When Y2Ni2Ga (Cmmm) is calculated with r²SCAN, the electrons per atom (filled shells, Y 4d) is 2.1, the band centre from the Fermi level (filled shells, Y 4d) is -2.27 eV, the electrons per atom (filled shells, Ni 3d) is 8.9, the band centre from the Fermi level (filled shells, Ni 3d) is -1.93 eV, the electrons per atom (filled shells, Ga 4s) is 1.2 and the band centre from the Fermi level (filled shells, Ga 4s) is -6.33 eV.